r2SCAN+rVV10 gives a short-circuited capacitor of tetragonal P4mm PbTiO₃(001) with Ru-terminated RuAl(001) electrodes (16 cation planes thick, ending in TiO2 below and PbO above, CsCl-type RuAl strained to fit the film, abrupt single-domain model, polarized away from the top interface) (remark: not checked against measurements; the electrode is strained by up to 8.0%) an out-of-plane strain ε_33 at the film's midplane (reference: bulk at the same in-plane lattice) of -1.1 %.